DFT results

DFT-PBEsol gives tetragonal AlRhIrTi (space group I-4m2, tetragonal) a bulk modulus of 234 GPa.